First-principles data

Q: What does DD-r2SCAN give for a copper–nitrogen defect pair (Cu$_{\mathrm{Ga}}$–N$_{\mathrm{As}}$) in zinc-blende gallium arsenide (lowest-energy structure taken separately for each charge)?
A: The ΔV$_{rel}$ (q = -1, E$_{F}$ = E$_{V}$) is -33.5 Å3, the Ω$_{rel}$ for q = -1 with E$_{F}$ at the conduction-band minimum is -51.7 Å3, the biaxial strain coefficient of the defect formation energy ((001) plane, tensile positive), lowest value over all orientations, charge state -1, Fermi energy at the valence-band edge is 165 meV/%, the upper bound over defect orientations of the formation energy change per unit tensile biaxial strain in the (001) plane, charge -1, Fermi level at VBM is 207 meV/%, the strain sensitivity of the defect formation energy under [110] uniaxial tensile stress, signed minimum over orientations (q = -1, Fermi level at VBM) is 64 meV/% and the upper limit over orientations of the formation energy vs. tensile strain slope, uniaxial stress along [110], charge -1, Fermi energy at the valence band edge is 140 meV/%.